We ran HSE on a Si dangling bond back-bonded to three O atoms near the SiO2/Si(001) interface (3.1 Å into the amorphous SiO2 from interface 1, total charge 0, reaction: Si-Cl + H2O → Si-OH + HCl) (remark: one path at one site in one model; the top is that of the reactants' approach, before the bond breaks; the products have a lower arrangement; not checked against measurements) and found that its reverse barrier is 0.85 eV. We ran ωB97M-V//r²SCAN+rVV10 on the etch step (*Si)SiF3 → *SiF + SiF2(g) (SiF2 leaving; once the site has reacted with 2 F2) on Si(100)-(2×1):F with one F on each dimer atom (1.18 nm^2 surface supercell) (remark: r2SCAN+rVV10 missed its lab check on barriers) and found that its reverse barrier (from the adsorbed products) is 0.30 eV. When the reaction Zn (adatom) + Al (top layer) → Zn (top layer) + Al (adatom) (an adatom's exchange into the top layer) on clean AlN(11-20) (1.07 nm² cell) is calculated with ωB97M-V//r²SCAN+rVV10 (remark: not checked against measurements), the reverse barrier (largest rise from a minimum to a saddle) is 0.40 eV. We ran RPBE on a normally bonded Si-N pair near the polar-face 4H-SiC/nitrided SiO2 interface (0.3 Å into the amorphous SiO2 from interface 1, the Si face, (0001), of 4H-SiC against nitrided SiO2, total charge 0, reaction: among the atoms of Si-N + HCl, a step that breaks Si-C and Cl-H and forms Si-Cl, Si-C and N-H) (remark: one path at one site in one model; a more direct path may be much lower; more than one step, with one saddle converged; not checked against measurements) and found that its reverse barrier is 1.94 eV. When the etch step *HfBr3 + HBr(g) → *HfBr3-Br + H (on 1 O), where Br is shared with Hf and Hf (HBr splitting its H-Br bond; once the site has reacted with 3 HBr) on bare amorphous HfO2 (1.19 nm² cell) is calculated with HSE06-D3(BJ)//r²SCAN+rVV10 (remark: not checked against measurements; a higher saddle may lie on the way; a lower path may exist; a surface atom is also pulled from its site; one patch of a glass that a learned potential made; other bonds change too; the product isn't quite the equation's; the saddle covers only a later part of the step; the saddle covers only part of the step; the saddle may be that of another motion), the reverse barrier is 0.82 eV. We ran HSE06-D3(BJ)//r²SCAN+rVV10 with a ωB97M-V cluster correction on the etch step (*O)3Si(CH3) + HF(g) → (*O)2SiF(CH3) + *OH (HF breaking the Si-O back bond) on α-cristobalite SiO2(101) with 4.9 Si-CH3 per nm² (1.63 nm² cell) (remark: r2SCAN+rVV10 missed its lab check on barriers; a higher saddle may lie on the way; the saddle covers only a later part of the step; the saddle covers only part of the step) and found that its reverse barrier is 0.31 eV. When the reaction SnH3* + H* → SnH2* + H2(g) (elimination from an adsorbed fragment; the group's H leaves with the other site's H) at two bonded surface atoms (Ge-SnH3 and Ge-H) on otherwise passivated Si(110):H surface (slab area 1.25 nm² per cell) is calculated with RPBE//r²SCAN+rVV10 (remark: not checked against measurements; the path's product lies well above the lowest), the reverse barrier (from the adsorbed products) is 0.27 eV. We ran r²SCAN on a vacant N site near the interface of Si3N4 on both polar faces of Al0.25Ga0.75N (1.4 Å into the amorphous Si3N4 from interface 2, the N face, (000-1), of Al0.25Ga0.75N against Si3N4, total charge +1, reaction: the N vacancy + H2 → 2 H on its cations) (remark: one path at one site in one model; the bonds that change differ from those named; not checked against measurements) and found that its reverse barrier is 1.15 eV.